Calculated properties

Calculations on ordered Sn0.5Si0.5O2 in F-43m with r2SCAN meta-GGA yield a ΔE_f of -2.1 eV per atom.